Computed values

Al2LaSr2O7 (I4/mmm, no. 139); DFT (r2SCAN); formation energy from the elements -3.23 eV per atom
WLaSbO6 (P212121, no. 19); DFT (PBEsol); formation energy from the elements -2.37 eV per atom
Hf2AgTe4 (Pm, no. 6); r2SCAN+rVV10; formation energy from the elements -0.69 eV per atom
MnAlTi5TaO16 (Cmm2); r2SCAN+U; formation energy from the elements -3.10 eV per atom
CdInBr3 (Pnma); r2SCAN+rVV10; formation energy from the elements -0.89 eV per atom
CsIr4Al2As2 (P4/mmm); DFT (r2SCAN); formation energy from the elements -0.66 eV per atom
Pd15Mn8Ge8F (F-43m, no. 216); DFT (r2SCAN); formation energy from the elements -0.49 eV per atom
Tl3AgPd4 (P4/mmm, no. 123); DFT (r2SCAN); formation energy from the elements -0.15 eV per atom